| Compound | Symmetry | System | Functional | vt (polycrystal) [km/s] | θD from the mean sound velocity [K] | expt. |
|---|---|---|---|---|---|---|
| Ru3OsAl8 | Immm | - | PET-OMAD-S (machine-learned potential) | 3.934 | 542.5 | - |
| GaB2N2P | I-4m2 | - | GGA-PBEsol | 6.132 | 949.5 | - |
| GaAl₂P₂Sb | Cm, No. 8 | - | GGA-PBEsol | 3.292 | 383.8 | - |
| YPb3S4 | Pm-3m | - | PET-OMAD-S (machine-learned potential) | 1.710 | 197.4 | - |
| SrGaSnH | P3m1 | +3% uniaxial strain along [0001] | GGA-PBEsol | 2.433 | 286.4 | - |
| hexagonal diamond Si | P63/mmc | +1.5% biaxial strain in the (10-10) plane | GGA-PBEsol | 5.147 | 619.2 | unstrained Si (Fd-3m): transverse speed of sound = 5.5 km/s; unstrained Si (phase not stated): Debye temperature = 645 K (low-temperature value) |
| wurtzite CdTe | P63mc | - | GGA-PBEsol | 1.531 | 157.7 | CdTe (F-43m): Debye temperature = 164 K (from elastic constants); CdTe (zincblende, F-43m): transverse speed of sound = 1.7 km/s (300 K) |
| Li4Zn4PN3 | P-43m | - | PET-OMAD-S (machine-learned potential) | 3.861 | 573.4 | - |
| magnesium germanium nitride | R3m, No. 160 | -2.4% biaxial strain in the (0001) plane | GGA-PBEsol | 3.967 | 584.9 | - |
| ordered In₀.₅Ga₀.₅N | R3̄m, No. 166 | -2% biaxial strain in the (0001) plane | GGA-PBEsol | 3.842 | 578.8 | - |
| YScP₂O₈ | I4̄m2, No. 119 | - | LDA | 4.328 | 650.8 | - |
| ordered Zn₀.₂₅Cd₀.₇₅S | P4̄3m, No. 215 | - | PET-OMAD-S (machine-learned potential) | 2.114 | 247.9 | - |
| ordered Na₀.₂₅Li₀.₇₅H | Pm3̄m, No. 221 | - | GGA-PBE | 5.608 | 854.2 | - |
| ordered Rb₀.₇₅K₀.₂₅Cl | Pm3̄m, No. 221 | - | PET-OMAD-S (machine-learned potential) | 1.806 | 184.8 | Rb0.75K0.25Cl (alloy, rock salt, Fm-3m): transverse speed of sound = 1.733 km/s (300 K, Hill average from single-crystal stiffnesses, resonance) |
| Al₃AsSb₂ | P3m1, No. 156 | - | LAK | 3.085 | 334.0 | - |
| NbAsP | Cm | - | PET-OMAD-S (machine-learned potential) | 3.515 | 454.4 | - |